crystal  space group  case  method  remark  result
FeNi4Zn3  P4/mmm  -  PBEsol+DMFT  -  largest lasting moment of a d shell in the paramagnet 2.303 μB; largest instantaneous moment of a d shell 2.623 μB
spinel Mg₂VO₄  -  -  PBEsol+DMFT  -  largest lasting moment of a d shell in the paramagnet 0.970 μB; largest instantaneous moment of a d shell 1.526 μB
IrCo3  P-6m2  -  PBEsol+DMFT  -  largest lasting moment of a d shell in the paramagnet 0.807 μB; largest instantaneous moment of a d shell 1.643 μB; mass enhancement of the quasiparticles 2.056
copper metasilicate  Pmma  Mg atom occupying a Si lattice site, with 25% magnesium  PBEsol+DMFT  not the ground state  largest lasting moment of a d shell in the paramagnet 0.444 μB; largest instantaneous moment of a d shell 0.888 μB
(10-10) MgNi₂In surface  P6₃/mmc  thickness t = 3.7 Å  PBEsol+DMFT  -  largest lasting moment of a d shell in the paramagnet 0.186 μB; largest instantaneous moment of a d shell 0.936 μB; mass enhancement of the quasiparticles 1.607
(110) dimanganese arsenide surface  F-43m  thickness t = 3.9 Å  PBEsol+DMFT  -  largest lasting moment of a d shell in the paramagnet 3.252 μB; largest instantaneous moment of a d shell 3.484 μB
Fe₄ZnGa  C2/m  -  PBEsol+DMFT  -  largest lasting moment of a d shell in the paramagnet 1.890 μB; largest instantaneous moment of a d shell 2.369 μB
(110) NiFe surface  I4₁/amd  thickness t = 9.9 Å  PBEsol+DMFT  -  largest lasting moment of a d shell in the paramagnet 2.747 μB; largest instantaneous moment of a d shell 2.884 μB
(110) Fe₂Co surface  I4/mmm  thickness t = 7.9 Å  PBEsol+DMFT  -  largest lasting moment of a d shell in the paramagnet 2.571 μB; largest instantaneous moment of a d shell 2.780 μB
L12 MnNi₃  -  Sn atom occupying a Mn lattice site, with 25% tin  PBEsol+DMFT  -  largest lasting moment of a d shell in the paramagnet 3.464 μB; largest instantaneous moment of a d shell 3.641 μB
La₆RhTe₂  P-62m  -  PBEsol+DMFT  -  largest lasting moment of a d shell in the paramagnet 0.051 μB; largest instantaneous moment of a d shell 1.220 μB
NbCo₄Ag  F-43m  -  PBEsol+DMFT  -  largest lasting moment of a d shell in the paramagnet 0.514 μB; largest instantaneous moment of a d shell 1.770 μB
RuFeSi  Cmcm  Co substituting for Fe, 12.5% Co  PBEsol+DMFT  -  largest lasting moment of a d shell in the paramagnet 1.284 μB; largest instantaneous moment of a d shell 2.056 μB
inverse Heusler Fe2CoSi  F-43m  -  PBEsol+DMFT  -  largest lasting moment of a d shell in the paramagnet 2.435 μB; largest instantaneous moment of a d shell 2.672 μB
MoCoGa  I4mm  -  PBEsol+DMFT  -  largest lasting moment of a d shell in the paramagnet 0.312 μB; largest instantaneous moment of a d shell 1.762 μB; mass enhancement of the quasiparticles 1.510
MoNiAu₂  P4mm  -  PBEsol+DMFT  -  largest lasting moment of a d shell in the paramagnet 0.202 μB; largest instantaneous moment of a d shell 1.807 μB; mass enhancement of the quasiparticles 1.237